5-layer stack of MoS2 in AbA BcB CbC BaB AbA stacking, stacking written from the bottom layer up, anion sites capitalized | r2SCAN+rVV10 (remark: not checked against measurements) | calculated band gap 1.06 eV
tetragonal HfO$_{2}$ in P42/nmc with Gd at 12.5% and Si at 6.25% of the cation sites and O vacancies at 3.12% of the O sites for charge neutrality, cell and ions relaxed to zero stress, single Hf$_{26}$Gd$_{4}$Si$_{2}$O$_{62}$ SQS cell | DFT-PBEsol (remark: not checked against measurements; the tetragonal cell is distorted, and is tetragonal only on average; 4f levels left out) | calculated band gap (counting any defect levels) 4.29 eV
In-substituted wurtzite Ga$_{0.75}$Sc$_{0.25}$N (4.17% cation-site substitution), cell and ions relaxed to zero stress, single Ga$_{34}$Sc$_{12}$In$_{2}$N$_{48}$ SQS cell | HSE06 on r2SCAN+rVV10 geometries (remark: this method missed its lab check) | calculated band gap (counting any defect levels) 3.48 eV
(Zn, Ti)-codoped GaN in the rocksalt structure (16.7% and 16.7% of cation sites, respectively), cell and ions relaxed to zero stress, single Ga$_{32}$Zn$_{8}$Ti$_{8}$N$_{48}$ SQS cell | r2SCAN+rVV10 (remark: the same calculation in HSE06 missed its lab check) | calculated band gap (counting any defect levels) 1.32 eV
Hf$_{0.75}$Zr$_{0.25}$O$_{2}$ in the polar orthorhombic phase (space group Pca2_1, No. 29) with uncompensated V_O on 4.69% of O sites, zero stress, one Hf$_{24}$Zr$_{8}$O$_{61}$ SQS supercell, coherent switching path through the t-phase | HSE06 on r2SCAN+rVV10 geometries | calculated band gap (at the transition state) 1.68 eV
tetragonal (P42/nmc) Hf0.5Zr0.5O2 with S on 3.12% of the anion sites, cell and ions relaxed to zero stress, single Hf$_{16}$Zr$_{16}$O$_{62}$S$_{2}$ SQS cell | r2SCAN+rVV10 (remark: not checked against measurements; the tetragonal cell is distorted, and is tetragonal only on average) | calculated band gap (counting any defect levels) 3.36 eV
rutile cell of 8 TiO$_{2}$ formula units with substitution of 1 Be for Ti and 2 F for O, lowest-energy configuration found, relaxed to zero stress, space group Cm | DD-PBE0 on r2SCAN+rVV10 geometries (remark: not checked against measurements) | calculated band gap 3.66 eV
Sc-substituted wurtzite AlN (8.33% cation-site substitution), (0001) layer biaxially strained by -1%, one Al$_{44}$Sc$_{4}$N$_{48}$ quasirandom cell, no configurational averaging | HSE06 on r2SCAN+rVV10 geometries (remark: this method missed its lab check) | calculated band gap (counting any defect levels) 5.68 eV
polar orthorhombic (Pca21) Hf0.5Zr0.5O2 with uncompensated vacancies on 1.56% of the O sites, (111) film at +2% biaxial strain, one quasi-random Hf16Zr16O63 cell | HSE06 on r2SCAN+rVV10 geometries (remark: not checked against measurements) | calculated band gap (counting any defect levels) 2.44 eV
Lu-substituted wurtzite Al$_{0.75}$Sc$_{0.25}$N (12.5% cation-site substitution), cell relaxed to zero stress, single Al$_{30}$Sc$_{12}$Lu$_{6}$N$_{48}$ SQS, lowest-energy polarization inversion path found with no imposed uniformity, 48 f.u. | HSE06 on r2SCAN+rVV10 geometries | calculated band gap (at the transition state) 3.66 eV
Ca:ZrO$_{2}$ in the antipolar Pbca phase, 3.12 cation% Ca, with compensating V_O on 1.56% of O sites, +1% biaxial strain relative to the polar phase's (001) plane, lowest-energy orientation for this phase, one Zr$_{31}$CaO$_{63}$ SQS cell | HSE06 on r2SCAN+rVV10 geometries (remark: not checked against measurements) | calculated band gap (counting any defect levels) 5.24 eV
wurtzite Ga0.75Sc0.25N with B on 12.5% of the cation sites, stress-free, one quasi-random Ga30Sc12B6N48 cell, lowest unconstrained path found for polarization reversal in 48 formula units | HSE06 on r2SCAN+rVV10 geometries | calculated band gap (at the transition state) 2.95 eV
rutile TiO$_{2}$/SnO$_{2}$ (001) superlattice, alternating 2 and 1 cation layers, stress-free, space group P21/c | r2SCAN+rVV10 (remark: not checked against measurements; the rutile cell can't hold a distortion that may lower it) | calculated band gap 2.09 eV
rock salt GaN with Lu on 16.7% of the cation sites, stress-free, one quasi-random Ga40Lu8N48 cell | HSE06 on r2SCAN+rVV10 geometries (remark: this method missed its lab check) | calculated band gap (counting any defect levels) 2.30 eV
(Li, Nb)-codoped GaN in the rocksalt structure (8.33% and 8.33% of cation sites, respectively), cell and ions relaxed to zero stress, single Ga$_{40}$Li$_{4}$Nb$_{4}$N$_{48}$ SQS cell | r2SCAN+rVV10 (remark: the same calculation in HSE06 missed its lab check) | calculated band gap (counting any defect levels) 1.82 eV
wurtzite Ga0.75Sc0.25N with Y on 2.08% of the cation sites, stress-free, one quasi-random Ga35Sc12YN48 cell, uniform polarization reversal through the layered hexagonal structure | HSE06 on r2SCAN+rVV10 geometries | calculated band gap (at the transition state) 2.71 eV